When the (10-10) facet of NbCoP (P-62m) (d_slab = 10.4 Å) is calculated with DFT-PBEsol, the N(E) within ~0.2 eV of E_F is 1.155 states/eV per atom.

When the (110) facet of FeCo3Ge (Cmcm) (d_slab = 7.6 Å) is calculated with DFT-HSE06, the N(E) within ~0.2 eV of E_F is 0.194 states/eV per atom, the spin polarization near the Fermi level is 9.60 % and the maximum site-projected spin moment is 3.367 μB.

We ran HISS on a (110) film of MgTiZn2 (about 9 Å thick) and found that its N(E) within ~0.2 eV of E_F is 0.346 states/eV per atom.

When the (001) facet of In4Bi (C2/m) (d_slab = 16.5 Å) is calculated with DFT-PBEsol (remark: doubtful), the N(E) within ~0.2 eV of E_F is 0.469 states/eV per atom.

When the (010) facet of Cr5Fe3 (Cmmm) (d_slab = 7.9 Å) is calculated with DFT-r2SCAN (remark: doubtful: the cells may be in different spin or electronic states, so their differences needn't come from the stated change), the N(E) within ~0.2 eV of E_F is 0.864 states/eV per atom, the spin polarization near the Fermi level is -22.35 % and the maximum site-projected spin moment is 2.929 μB.

When the (100) surface of HfCoSi (I4/mmm) (5.5 Å film) is calculated with DFT-HSE06, the N(E) within ~0.2 eV of E_F is 0.432 states/eV per atom.

We ran DFT-PBEsol on the (10-10) facet of TaFeGe (P-62m) (d_slab = 10.7 Å) and found that its N(E) within ~0.2 eV of E_F is 0.681 states/eV per atom, its spin polarization near the Fermi level is -23.01 % and its maximum site-projected spin moment is 2.351 μB.

When the (10-11) facet of Ir3Sn4 (R-3m) (d_slab = 7.1 Å) is calculated with DFT-r2SCAN (remark: doubtful), the N(E) within ~0.2 eV of E_F is 0.428 states/eV per atom.

When a 2D form of Sn2Te2Se (R-3m) (2 layers thick) is calculated with DFT-r2SCAN (remark: doubtful: the k-mesh, or the interpolation on it, may be too coarse), the N(E) within ~0.2 eV of E_F is 0.426 states/eV per atom.

When the (10-10) facet of FeGa2Al6 (P-62m) (d_slab = 6.1 Å) is calculated with WC, the N(E) within ~0.2 eV of E_F is 0.543 states/eV per atom, the spin polarization near the Fermi level is -23.33 % and the maximum site-projected spin moment is 0.853 μB.

We ran DFT (LDA) on the (110) surface of LaYInGa (P4mm) (13.0 Å film) and found that its N(E) within ~0.2 eV of E_F is 0.776 states/eV per atom.

When the (100) surface of VNi5 (Cmmm) (3.5 Å film) is calculated with DFT-PBEsol, the N(E) within ~0.2 eV of E_F is 1.339 states/eV per atom.

When the (100) facet of YNi2Al2 (I4/mmm) (d_slab = 7.9 Å) is calculated with DFT-HSE06 (remark: doubtful), the N(E) within ~0.2 eV of E_F is 0.475 states/eV per atom.

We ran r²SCAN+rVV10 on the (100) surface of CaCo2B2N (I4/mmm) (5.1 Å film) and found that its N(E) within ~0.2 eV of E_F is 0.369 states/eV per atom, its spin polarization near the Fermi level is -13.72 % and its maximum site-projected spin moment is 1.299 μB.

We ran SOGGA on MoRhCo2 (P3m1) and found that its N(E) within ~0.2 eV of E_F is 1.082 states/eV per atom, its average band velocity magnitude at E_F is 3.060 10⁵ m/s, its spin polarization near the Fermi level is -28.30 % and its maximum site-projected spin moment is 1.744 μB.

We ran DFT-PBEsol on the (101) facet of Y5Ir4Ni (P4/mmm) (d_slab = 9.8 Å) and found that its N(E) within ~0.2 eV of E_F is 0.660 states/eV per atom.

When Fe5Pt2PdNi2 (P4/mmm) is calculated with DFT-r2SCAN, the N(E) within ~0.2 eV of E_F is 0.618 states/eV per atom, the spin polarization near the Fermi level is -53.31 % and the maximum site-projected spin moment is 3.159 μB.

We ran HSE12 on the (11-20) facet of Ti4BiN2S (P-6m2) (d_slab = 4.8 Å) and found that its N(E) within ~0.2 eV of E_F is 0.328 states/eV per atom.

We ran DFT-r2SCAN on Sc2Zr2N3 (C2/m) and found that its N(E) within ~0.2 eV of E_F is 0.360 states/eV per atom.

When the (110) surface of HfTiCu (P4/nmm) (6.5 Å film) is calculated with DFT-PBEsol, the N(E) within ~0.2 eV of E_F is 1.408 states/eV per atom.

We ran vdW-DF-cx on the (001) surface of AuAg (Pmma) (15.0 Å film) (remark: doubtful) and found that its N(E) within ~0.2 eV of E_F is 0.280 states/eV per atom.

When BaLaZn2Si2 (P-3m1) is calculated with DFT-r2SCAN, the N(E) within ~0.2 eV of E_F is 0.525 states/eV per atom.

We ran DFT-PBEsol on the (100) facet of IrNi (I41/amd) (d_slab = 3.6 Å) and found that its N(E) within ~0.2 eV of E_F is 2.018 states/eV per atom.

When the (10-11) facet of PrAl2Si2 (P-3m1) (d_slab = 6.4 Å) is calculated with DFT-PBEsol (remark: doubtful), the N(E) within ~0.2 eV of E_F is 1.558 states/eV per atom.

When the (11-20) facet of ordered YAs0.5Sb0.5 (P63/mmc) (d_slab = 6.2 Å) is calculated with DFT-PBEsol, the N(E) within ~0.2 eV of E_F is 0.427 states/eV per atom.

When the (311) facet of L12 MgPt3 (d_slab = 10.6 Å) is calculated with DFT-HSE06, the N(E) within ~0.2 eV of E_F is 0.554 states/eV per atom.

We ran DFT-r2SCAN on Ni4Al (Imma) and found that its N(E) within ~0.2 eV of E_F is 0.695 states/eV per atom, its spin polarization near the Fermi level is -43.16 % and its maximum site-projected spin moment is 0.449 μB.

When the (110) facet of TiHfCN (P4/mmm) (d_slab = 8.8 Å) is calculated with r²SCAN+rVV10, the N(E) within ~0.2 eV of E_F is 0.218 states/eV per atom.

We ran DFT-r2SCAN on a slab cut parallel to the (010) plane of La2AgSi (ca. 9 Å thick, in the ordered crystal's own setting) and found that its N(E) within ~0.2 eV of E_F is 0.866 states/eV per atom.

When the (110) facet of ordered Hf0.4Zr0.6N (I4/mmm) (d_slab = 9.1 Å) is calculated with HISS, the N(E) within ~0.2 eV of E_F is 0.311 states/eV per atom.

We ran HISS on Ta2Nb2CN (P3m1) and found that its N(E) within ~0.2 eV of E_F is 0.320 states/eV per atom.

When a slab cut parallel to the (100) plane of LaPdAuGe2 (ca. 9 Å thick, in the ordered crystal's own setting) is calculated with DFT-PBEsol, the N(E) within ~0.2 eV of E_F is 0.648 states/eV per atom.